DFT results

With r²SCAN+rVV10, we obtain for an orthorhombic AlInN$_{2}$(010) [wurtzite (10-10)]/tetragonal BiOF(001) junction a work of separation of 0.827 J/m², a shortest distance across of 2.29 Å and an interface dipole of 0.798 eV.

With a dielectric-dependent hybrid + spin-orbit coupling, we obtain for the AgNbO$_{3}$/BaZr$_{0.5}$Ti$_{0.5}$O$_{3}$ heterojunction on PbHf$_{0.75}$Ge$_{0.25}$O$_{3}$(001) (remark: this method failed a lab check: barrier for electrons) an electron barrier from the first layer into the second of 0.963 eV.

Calculations on Cmcm TiSi2(001) on C2/m Sr2Ru3O10(100) with r²SCAN+rVV10 yield a work of separation of 2.90 J/m², a shortest distance across of 1.68 Å and a contact potential of 0.359 eV.

Calculations on Ag/InAs(110) with r2SCAN meta-GGA yield an interface energy of 0.700 J/m².

Calculations on Fm-3m NiO(100) on Pm-3m RbGeI3(100) with r²SCAN+rVV10 yield a work of separation of 0.458 J/m², a shortest distance across of 2.02 Å and an interface dipole of -1.65 eV.

With r²SCAN+rVV10 with HSE06 band edges, we obtain for single-layer HfS$_{2}$ in contact with Sb(0001) (remark: this method failed a lab check: a barrier's change between two contacts, against spectra) an electron barrier of 0.237 eV and a hole barrier of 1.82 eV.

With r²SCAN+rVV10, we obtain for a tetragonal TiAl(110)/β-ZrMo$_{2}$O$_{8}$(001) junction (remark: this method failed a lab check: work of separation) a work of separation of 2.58 J/m².

Calculations on CaGe$_{2}$/Si(111) with r²SCAN with HSE06 band edges yield an electron barrier of 0.200 eV and a hole barrier of 0.919 eV.

Calculations on the antifluorite Rh$_{2}$P(111)/fergusonite GdNbO$_{4}$(110) interface, fit 3 with r²SCAN+rVV10 with HSE06 band edges (remark: this method failed a lab check: a barrier's change between two metals on one substrate; 4f levels left out) yield an electron barrier of 2.27 eV and a hole barrier of 2.92 eV.

Calculations on hexagonal PbI$_{2}$(0001) [4H polytype] on a cubic Ge(110) substrate, fit 2 with r²SCAN+rVV10 with HSE06 band edges yield a valence offset (film less substrate) of -1.97 eV and a conduction offset (film less substrate) of -0.443 eV.

Calculations on the In$_{0.375}$Ga$_{0.625}$As$_{0.9375}$Sb$_{0.0625}$/AlAs$_{0.6875}$Sb$_{0.3125}$ heterojunction on In$_{0.375}$Al$_{0.625}$As(110) with HSE06 + spin-orbit coupling yield an electron barrier from the first layer into the second of 0.700 eV, a hole barrier from the first layer into the second of 0.256 eV, a calculated first layer's gap of 0.647 eV and a calculated second layer's gap of 1.60 eV.

Calculations on the tetragonal Y$_{2}$BiO$_{2}$(101)/hexagonal MgTe(10$\bar{1}$0) interface with r²SCAN+rVV10 with HSE06 band edges (remark: this method failed a lab check: a barrier's change between two metals on one substrate) yield an electron barrier of 1.93 eV and a hole barrier of 1.19 eV.

With r2SCAN meta-GGA, we obtain for MnCoGa (P-3m1) a largest atomic moment of 3.54 μB, a magnetisation of 0.00 T, a size of the spin polarisation at Fermi level of 0.00 % and a lead of parallel spins over the best other order of -25 meV per magnetic atom.

Calculations on the tetragonal TaAs(103)/orthorhombic Sb$_{2}$Se$_{3}$(101) interface with r²SCAN+rVV10 with HSE06 band edges (remark: this method failed a lab check: a barrier's change between two metals on one substrate) yield an electron barrier of 0.280 eV and a hole barrier of 1.06 eV.

Calculations on Cr(110) on V2C(110) (ζ-Fe2N structure) with r²SCAN+rVV10 yield a work of separation of 3.90 J/m², a work of adhesion (at most twice the metal's surface energy) of 3.90 J/m², a contact angle of 75.8 degrees and a spacing of 1.75 Å.

With HSE06 with r²SCAN's spin-orbit shift, we obtain for PtSSe/ZrSe$_{2}$ bilayer a calculated lower sheet's gap of 1.08 eV and a calculated upper sheet's gap of 2.11 eV.

With r²SCAN with HSE06 band edges, we obtain for the a-Al$_{2}$O$_{3}$/IrSi$_{3}$ interface (remark: a learned potential made the glass; doubtful) a hole barrier of 4.24 eV.

Calculations on a trigonal CaSb$_{2}$O$_{6}$(10$\bar{1}$2)/trigonal BaSb$_{2}$O$_{6}$(10$\bar{1}$2) junction with r²SCAN+rVV10 yield a work of separation of 2.56 J/m², a shortest distance across of 1.99 Å and an interface dipole of 0.294 eV.

With r²SCAN+rVV10, we obtain for a hexagonal BaAg$_{5}$(11$\bar{2}$1)/orthorhombic YGe(001) junction a work of separation of 1.47 J/m², a shortest distance across of 2.64 Å and a contact potential of 0.0718 eV.

With r²SCAN+rVV10, we obtain for a cubic RhSi(110)/orthorhombic Ca$_{2}$SnO$_{4}$(101) junction, fit 2 a shortest distance across of 1.63 Å and an interface dipole of 1.88 eV.

Calculations on rock-salt yttrium nitride(100) with r2SCAN meta-GGA yield an ionization energy of 3.33 eV.

With r²SCAN+rVV10 with HSE06 band edges, we obtain for F-43m GaAs(110) on F-43m CdTe(110) a valence offset (film less substrate) of 0.450 eV and a conduction offset (film less substrate) of 0.464 eV. Measurements on the interface of GaAs with CdTe find a valence band offset of 0.1 eV (in size, average, CdTe(111) on GaAs(001), photoemission) and a conduction band offset of 0.13 eV (in size, (110) face, crystalline CdTe on cleaved GaAs(110), photoemission).

With r²SCAN+rVV10 with HSE06 band edges, we obtain for Rh(111) on CdF2(111) (fluorite structure) an electron barrier of 0.848 eV.

Calculations on PtSSe/PdSe$_{2}$ bilayer with r²SCAN+rVV10 with HSE06 band edges yield an electron barrier from the lower sheet into the upper of -0.176 eV.

Calculations on orthorhombic SrSi$_{6}$N$_{8}$(010) on a rhombohedral Al$_{2}$O$_{3}$(01$\bar{1}$2) substrate, fit 2 with r²SCAN+rVV10 with HSE06 band edges yield a valence offset (film less substrate) of 2.98 eV and a conduction offset (film less substrate) of -0.772 eV.

With r²SCAN+rVV10, we obtain for Mg2ZnS3 (Cc) a bulk modulus of 67 GPa.

Calculations on a Co(0001)/ZrSiO$_{4}$(101) stack with r²SCAN+rVV10 yield a spacing of 2.17 Å.

Calculations on antifluorite Na$_{2}$O(111) on a fluorite ThO$_{2}$(111) substrate with r²SCAN+rVV10 with HSE06 band edges yield a valence offset (film less substrate) of 0.390 eV and a conduction offset (film less substrate) of -2.05 eV.

With r²SCAN+rVV10, we obtain for a hexagonal NbSe$_{2}$(0001)/half-Heusler DyNiSb(110) junction (remark: this method failed a lab check: work of separation) a work of separation of 1.55 J/m².

With r²SCAN+rVV10 with HSE06 band edges, we obtain for cubic HfO$_{2}$(111) on a cubic PbSe(100) substrate a valence offset (film less substrate) of -2.88 eV and a conduction offset (film less substrate) of 2.24 eV.

With r²SCAN+rVV10 with HSE06 band edges, we obtain for tetragonal MgF$_{2}$(110) on a tetragonal XeF$_{2}$(101) substrate, fit 3 a valence offset (film less substrate) of -1.73 eV and a conduction offset (film less substrate) of 4.02 eV.

Calculations on a 1T-PtTe$_{2}$(0001)/hexagonal MoTe$_{2}$(0001) junction with r²SCAN+rVV10 yield a shortest distance across of 3.77 Å and an interface dipole of 0.125 eV.